With HSE06, we obtain for CaMgLa₂Ga₈ intermetallic in P4̄m2 (1 + 1 superlattice) a calculated E_gap of 0.00 eV.
Calculations on Ti₂SeS in P6̄m2 (1 + 1 superlattice) with HSE12s yield a calculated E_gap of 0.00 eV.
With rev-vdW-DF2, we obtain for GeSeS in P2₁/c (2 + 2 superlattice) a calculated E_gap of 1.20 eV.
Calculations on Sn₂Ge₂SPoTe₂ in Fmm2 (1 + 1 superlattice) with HSE06 yield a calculated E_gap of 0.22 eV.
With r²SCAN+D3(BJ), we obtain for Hf2Zr2S7Te in Cm (remark: doubtful: the gap is so narrow that the bands may be crossed or inverted) a calculated E_gap of 0.02 eV.
With MS2, we obtain for NaPoSeS in P2/c (2 + 2 superlattice) a calculated E_gap of 0.00 eV.
Calculations on Ti2Cu3 in I4/mmm with HSEsol yield a calculated E_gap of 0.00 eV.
Calculations on Cu6TiIn in Pmm2 (1 + 1 superlattice) with r²SCAN+SOC yield a calculated E_gap of 0.00 eV.